{"compound": "NbW2MoS8", "space_group": "Imm2, #44", "system": "uniaxial [001] strain of -4.5%, laterally clamped", "method": "GFN1-xTB (tight binding)", "calculated energy gap [eV]": 0.0}
{"compound": "PaOBr3", "space_group": "C2/m, #12", "system": "applied [100]–[010] shear of +3.6%", "method": "r2SCAN+D3(BJ)", "calculated lowest direct bandgap [eV]": 2.066}
{"compound": "Zr5C2N3", "space_group": "C2/m, #12", "method": "r2SCAN+rVV10", "N(E) within ~0.2 eV of E_F [states/eV per atom]": 0.266}
{"compound": "TaNbVN3", "space_group": "P-6", "system": "+1% biaxial strain in the (11-20) plane", "method": "DFT-PBEsol", "mean atomic volume [Å³/atom]": 11}
{"compound": "HfWN2", "space_group": "P-6m2, #187", "system": "(0001) in-plane biaxial strain of +3%", "method": "DFT-r2SCAN", "lattice parameter along the a axis [Å]": 3.033, "lattice constant c [Å]": 5.605, "volumetric mass density [g cm⁻³]": 14.52, "⟨d_NN⟩ [Å]": 2.210, "shortest N nearest-neighbour distance [Å]": 2.175, "maximum first-shell N–neighbour separation r_max [Å]": 2.580}
{"compound": "FeCoNi", "space_group": "I4mm, #107", "system": "(100) in-plane biaxial strain of -1%", "method": "EAM (force field)", "mean atomic volume [Å³/atom]": 11}
{"compound": "Ti2CuAl", "space_group": "P4/mmm, #123", "system": "(001) in-plane biaxial strain of +1%", "method": "EAM (force field)", "total energy per atom referenced to zero strain [meV/atom]": 0.415, "⟨σ_∥⟩ (tension positive) [GPa]": 0.317}
{"compound": "LiMg2", "space_group": "P63/mmc", "system": "+2% uniaxial strain along [0001], other dimensions held", "method": "DFT-PBEsol", "total energy per atom referenced to zero strain [meV/atom]": 1.884, "uniaxial stress (+ tensile, − compressive) [GPa]": 1.447}
{"compound": "HfZrO4", "space_group": "Cmmm, #65", "system": "(001) in-plane biaxial strain of -3%", "method": "DFT-PBEsol", "ε_s": 31, "expt.": "Hf0.5Zr0.5O2 (alloy, mixed orthorhombic/tetragonal): static permittivity = 36 (298 K, 10 nm ALD film, oxygen-rich (10 s ozone dose), 1 kHz, zero bias, small-signal capacitance)"}
{"compound": "WMo3", "space_group": "P2/m, #10", "system": "biaxially strained by +3% in the (001) plane, cell otherwise fixed", "method": "DFT-PBEsol", "N(E) within ~0.2 eV of E_F [states/eV per atom]": 0.590, "total energy per atom referenced to zero strain [meV/atom]": 52.32, "⟨σ_∥⟩ (tension positive) [GPa]": 17.16}
{"compound": "InGaAl5As7", "space_group": "Cm, #8", "method": "GFN1-xTB (tight binding)", "mean atomic volume [Å³/atom]": 22}
{"compound": "Ba2AlPSe6", "space_group": "P4/mmm, #123", "method": "PW91", "N(E) within ~0.2 eV of E_F [states/eV per atom]": 0.616}
{"compound": "cubic WO3", "system": "(110) in-plane biaxial strain of -0.8%", "method": "DFT-PBE", "calculated lowest direct bandgap [eV]": 1.702, "expt.": "unstrained WO3 (P21/c): smallest direct gap = 3.5 eV (direct optical gap, photoelectrochemical)"}
{"compound": "ZrMoC2", "space_group": "P4/mmm", "system": "+1.5% uniaxial strain along [001]", "method": "PET-OMAD-S (machine-learned potential)", "mean atomic volume [Å³/atom]": 11}
{"compound": "Zn2SSe", "space_group": "P-4m2, #115", "method": "AM05", "transverse acoustic velocity v_T in polycrystalline form [km s⁻¹]": 2.408, "Debye temperature from elastic constants [K]": 293.0}
{"compound": "ZrZn3", "space_group": "Pm-3m, #221", "system": "in the ZrHg3 lattice", "method": "DFT-PBEsol", "C44 [GPa]": 30.44, "ν_H": 0.159, "longitudinal sound velocity v_l (polycrystalline) [km s⁻¹]": 3.002, "transverse acoustic velocity v_T in polycrystalline form [km s⁻¹]": 1.911, "Debye temperature from elastic constants [K]": 227.2}
{"compound": "MgZnW2O8", "space_group": "P2, #3", "method": "DFT-PBEsol", "calculated lowest direct bandgap [eV]": 2.959}
{"compound": "Co3NiAl4", "space_group": "R3, #146", "method": "DFT-PBEsol", "mean atomic volume [Å³/atom]": 12}
{"compound": "In2GaP3", "space_group": "Imm2", "system": "+6.75% shear strain between [010] and [001]", "method": "MACE-MPA-0 (machine-learned potential)", "lowest zone-center optical phonon frequency (negative if imaginary) [1/cm]": 73.17}
{"compound": "SiSn", "space_group": "Pm-3m", "method": "GFN1-xTB (tight binding)", "mean atomic volume [Å³/atom]": 17}
{"compound": "AuAlSe2", "space_group": "Pmn21, #31", "system": "-1.2% axial strain in the [100] direction", "method": "PBE+D3(BJ)", "calculated lowest direct bandgap [eV]": 0.321}
{"compound": "Cd3Zn3S5Se", "space_group": "P3m1, #156", "system": "uniaxial [11-20] strain of +3%, laterally clamped", "method": "DFT-PBEsol", "calculated energy gap [eV]": 1.0}
{"compound": "CdZn3O4", "space_group": "P3m1, #156", "method": "MACE-MPA-0 (machine-learned potential)", "formation enthalpy [eV/atom]": -1.4}
{"compound": "ZrSSe", "space_group": "P3m1, #156", "method": "PBE+D3(BJ)", "C44 [GPa]": 12.89, "ν_H": 0.216}
{"compound": "Mg2PrCu9", "space_group": "P63/mmc, #194", "method": "r2SCAN+D3(BJ)", "remark": "doubtful: it includes the strain energy of another functional's geometry", "formation enthalpy [eV/atom]": -0.1}
{"compound": "GaHf2NbO8", "space_group": "I-4, #82", "method": "DFT-PBEsol", "mean atomic volume [Å³/atom]": 11}
{"compound": "Ge2VSbTe5", "space_group": "P3m1", "system": "-1.5% biaxial strain in the (0001) plane", "method": "rev-vdW-DF2", "mean atomic volume [Å³/atom]": 27}
{"compound": "Pb2NbSnO6", "space_group": "I4/m", "system": "on the lattice of Ba2NbSnO6", "method": "DFT-r2SCAN", "⟨d_NN⟩ [Å]": 2.173, "average Pb-site bond length (12 nearest neighbors) [Å]": 2.987}
{"compound": "layered LiNbO2", "system": "(0001) in-plane biaxial strain of +1%", "method": "MACE-MPA-0 (machine-learned potential)", "total energy per atom referenced to zero strain [meV/atom]": 2.864, "⟨σ_∥⟩ (tension positive) [GPa]": 4.490}
{"compound": "Ti2Fe4SnC", "space_group": "P4/mmm, #123", "system": "at 2.5 GPa", "method": "DFT (LDA)", "relative change in volume ΔV/V_0 [%]": -0.983}
{"compound": "WMoSe4", "space_group": "P-6m2, #187", "system": "(0001) in-plane biaxial strain of +1.5%", "method": "GFN1-xTB (tight binding)", "total energy per atom referenced to zero strain [meV/atom]": 4.771, "⟨σ_∥⟩ (tension positive) [GPa]": 2.540}
{"compound": "cuprite-type Ag2O", "space_group": "Pn-3m, #224", "method": "DFT-r2SCAN", "C11 [GPa]": 84.89, "C12 [GPa]": 83.59, "C44 [GPa]": -1.70}